Calculated properties

Calculations on the gas-phase ligand exchange TaCp(CO)4 + AlH3 → TaH(CO)4 + AlH2Cp with ωB97X-D3(BJ) yield a transition-state entropy at 298 K and 1 bar (relative to the separated reactants, singlet path, step 1 of 2) of -167.4 J/(mol K) and a zero-point contribution to the transition-state enthalpy (relative to the separated reactants, singlet path, step 1 of 2) of 8.7 kJ/mol.
Calculations on W substituting for Co at the coincidence interface of Si-terminated CoSi2(111) with Ru(0001) (most stable site, one solute atom per 0.86 nm², matched at 7:13 surface cells, rotated by 5.2°, Ru strained by 2% and 2%) with r2SCAN (remark: an idealized interface, with no sites tried inside the Ru) yield a shortest W-Si distance from the solute of 2.55 Å, a shortest W-Ru distance from the solute of 2.78 Å, a Bader charge of the W solute of 0.30 e and a Voronoi volume of the W solute of 14.5 Å³.
With LDA on r2SCAN+rVV10 geometries, we obtain for a short-circuited Mo(110)/wurtzite Al₀.₆₇Sc₀.₃₃N(0001)/Mo(110) capacitor (8 cation planes thick, ordered alloy with zigzag chains of the rarer cation, bcc Mo strained to fit the film, abrupt single-domain model, with 1/3 N removed and 1/3 O added for each outermost cation at its top interface) (remark: not checked against measurements; such voltages were far off in lab checks, mostly with the wrong sign) a built-in voltage (top electron barrier minus bottom, at zero displacement field) of -0.24 V.
Calculations on a zirconium–oxygen divacancy in HZO [Pc, No. 7] (on the O site with 1 Hf + 2 Zr neighbours at a mean 2.11 Å, net spin 1 μB at charge +1 and 0 μB at charge 0, in a metastable form at charge +1) with HSE06 (remark: the carrier changes its orbital on the way; the host also self-traps holes; such barriers missed their lab check, and real ones can be far lower) yield a Marcus capture barrier (hole capture at charge 0) of 0.02 eV.
Calculations on orthorhombic HfO₂ (Pca21, No. 29) with 12.5% of its cations replaced by Y, one (001) cation plane being filled before the adjacent one is started, and 3.12% of its O sites left vacant to balance the charge (stress-free, Hf28Y4O62 cell, uniform polarization reversal through the tetragonal structure) with PBEsol (remark: not checked against measurements; a more distorted form of the stress-free polar phase is lower) yield a switching barrier of 32.3 meV per formula unit and an energy of the reversed state relative to the start, with the dopants left in place of 10.8 meV per formula unit.
Calculations on an F atom (bonded to C; accepting an H bond from O; one of 3 alike) of intact adsorbed hexafluorobutadiene on hydroxyl-covered monoclinic ZrO₂(-111) with a bridging OH density of 4.5 × 10¹⁴ cm⁻² (coverage 0.75 per nm²) with r2SCAN ΔSCF on r2SCAN+rVV10 geometries (remark: not checked against measurements) yield an initial-state part of the F 1s shift (relative to F bonded to C in gaseous C4F6, a mean over 3 such atoms) of -0.96 eV.
Calculations on gaseous SnCl4(OMe2) (name: tetrachloro(dimethyl ether)tin) with G0W0@ωB97X-D3(BJ)//ωB97X-D3(BJ) (remark: not checked against measurements) yield a binding energy of occupied level 14 (counted from the highest, with levels of like energy grouped) of 17.5 eV, a binding energy of occupied level 15 (counted from the highest, with levels of like energy grouped) of 18.0 eV, a binding energy of occupied level 16 (counted from the highest, with levels of like energy grouped) of 22.4 eV, a binding energy of occupied level 17 (counted from the highest, with levels of like energy grouped) of 24.4 eV, a binding energy of occupied level 18 (counted from the highest, with levels of like energy grouped) of 24.5 eV and a binding energy of occupied level 19 (counted from the highest, with levels of like energy grouped) of 25.1 eV.
Calculations on the complex formed by an O vacancy defect and a substitutional In impurity at the Hf site in monoclinic hafnia [P2₁/c, No. 14] (in its lowest form at each charge) with HSEsol (remark: the supercell may bias an open shell's anisotropy; not checked against measurements) yield a slope of the formation energy with tensile biaxial strain in the (001) plane (charge +2, Fermi level at the valence band top) of -30 meV/% and a slope of the formation energy with tensile strain under uniaxial stress along [100] (charge +2, Fermi level at the valence band top) of 12 meV/%.
Calculations on an isolated Sn adatom at the B-type step (triangular microfacet) on Au(111) with transition-state theory on r2SCAN+rVV10 (remark: this method missed its lab check on barriers) yield a rate per path of descending the step by a hop (25 °C) of 64000 s⁻¹, a rate per path of descending the step by a hop (100 °C) of 2e+06 s⁻¹, a rate per path of descending the step by a hop (250 °C) of 9.7e+07 s⁻¹ and a rate per path of descending the step by a hop (400 °C) of 8.4e+08 s⁻¹.
With r2SCAN+rVV10, we obtain for the band of the bend of OH bonded to Si (the 2nd highest in wavenumber of 3 such; one mode per cell) at the reacting site after the step O-H* + SiMe3(NC4H8) → O-SiMe2(NC4H8)* + CH4 on amorphous SiO₂ with a surface OH density of 4.1 nm⁻² (1.5 nm² cell) (remark: such values missed their lab check in r2SCAN+rVV10; one small patch, and a learned potential made the glass; the product may have lower forms) a harmonic wavenumber of 1170 cm-1.
Calculations on a shorted capacitor of polar (Pca21) Hf0.5Zr0.5O2 (001) between N-ended TiN(111) electrodes (8 cation planes thick, ordered alloy, rock-salt TiN strained to fit the film, abrupt single-domain model, polarization counted from cubic fluorite, with 1/2 O removed for each outermost cation at its top interface) with LDA on r2SCAN+rVV10 geometries (remark: not checked against measurements; an electrode reconstructed; such voltages were far off in lab checks, mostly with the wrong sign) yield a built-in voltage (top electron barrier minus bottom, at zero displacement field) of -0.65 V.
With PBEsol on rescaled r2SCAN geometries, we obtain for the F-O complex (off-center substitutional F at the Ru site, interstitial O) in ruthenium aluminide [Pm-3m, No. 221] (CsCl type structure, 108-site supercell) (remark: not checked against measurements; may include binding to the vacancy beside F; only an order of magnitude, with no vibrational entropy) a log10 of the equilibrium pairing constant (the pairs' concentration over the product of the lone atoms', all per host atom, in dilute solution at 100 °C) of 16.5 and a log10 of the equilibrium pairing constant (the pairs' concentration over the product of the lone atoms', all per host atom, in dilute solution at 400 °C) of 9.4.
Calculations on a substitutional Ti impurity at the B site in cubic boron arsenide [F-43m, No. 216] (charge -1, 2 unpaired electrons, Ti relaxed off the site, like an interstitial beside a vacancy, no free-carrier scattering, 1e20 defects/cm³) with PBEsol (partly with r2SCAN force constants) + T-matrix and Boltzmann transport (remark: the same calculation in r2SCAN missed its lab check on dopants that give free carriers; leaves out scattering by the defect's spin or reorientation; from a small supercell, whose images affect the defect strongly; sensitive to a small gap between the defect's levels) yield a lattice thermal conductivity at 200 K of 136 W/(m K), a lattice thermal conductivity at 400 K of 73.3 W/(m K) and a lattice thermal conductivity at 600 K of 55.6 W/(m K).
With HSE06, we obtain for a substitutional Ru impurity at the Ti site in tetragonal STO [I4/mcm, No. 140] (net spin 3 μB at charge +1 and 2 μB at charge 0) (remark: depends on the cell's size; may include a distortion of the host itself; such energies were too low in their lab check) a vertical emission energy if radiative (electron capture at charge +1) of 0.57 eV, a vertical photoionization energy (electron release from charge 0) of 2.34 eV, a vertical emission energy if radiative (hole capture at charge 0) of 1.02 eV and a vertical photoionization energy (hole release from charge +1) of 2.79 eV.
Calculations on the gas-phase dissociation NbF4(NHtBu)⁻ → NbF4 + NHtBu⁻ with ωB97M-V//ωB97X-D3(BJ) (remark: not checked against measurements) yield a dissociation energy at 0 K of 4.29 eV.
With LAK on r2SCAN geometries, we obtain for the metal atom (of those within 4 Å) whose 1s level changes most at an O vacancy (charge +2) in amorphous In-Zn-O with In:Zn = 1:2 (remark: such values missed their lab check, which had only other elements; a learned potential made the glass; some sites aren't minima in HSE06; some sites include a lasting rearrangement of the glass) a size of the quadrupole coupling C_Q of ¹¹⁵In (mean over 9 sites where that is In) of 244 MHz, a size of the quadrupole coupling C_Q of ¹¹⁵In (lowest of 9 sites where that is In) of 145 MHz, a size of the quadrupole coupling C_Q of ¹¹⁵In (highest of 9 sites where that is In) of 346 MHz and a scatter (1σ) of the size of the quadrupole coupling C_Q of ¹¹⁵In (over 9 sites where that is In) of 67 MHz.